First-principles data

According to r2SCAN, In_Mg in MgLaNi₂As₂ [#12] (1 in 4) has a substitution energy of 1.37 eV.

At the PBEsol level, Tl_Sn (site 2 of 3) in SnGeTe₂ [#5] (1 in 9) (remark: doubtful) shows a substitution energy of -0.04 eV.

At the r2SCAN level, Ag_Pd (next to 4 Pd and 8 Pt) in IrPt₄Pd₃ [#12] (1 in 12) shows a substitution energy of 0.13 eV.

According to PBEsol, Sb_P in HfZrAsP [#186] (1 in 8) has a substitution energy of 2.70 eV.